Q: What does DFT (r2SCAN) give for filled skutterudite Os4LaP12 (space group Im-3)?
A: The crystallographic density D_x is 7.91 g/cm3, the energy above the convex hull of competing phases is -10 meV atom⁻¹, the atomisation energy per atom is 5.24 eV/atom and the Fermi-level density of states is 0.30 per eV per atom.

Q: What does r²SCAN+rVV10 give for BiTl2K (space group Fm-3m)?
A: The crystallographic density D_x is 8.52 g/cm3, the energy above the convex hull of competing phases is 0 meV atom⁻¹, the atomisation energy per atom is 2.29 eV/atom and the Fermi-level density of states is 0.16 per eV per atom.

Task: estimate the optB86b-vdW result for AlBiTe (space group R-3m).
Answer: crystallographic density D_x 6.02 g/cm3, energy above the convex hull of competing phases 58 meV atom⁻¹ and Fermi-level density of states 0.04 per eV per atom

Task: estimate the DFT (PBEsol) result for Cd4Pt (space group Im-3m).
Answer: crystallographic density D_x 9.07 g/cm3 and Fermi-level density of states 0.25 per eV per atom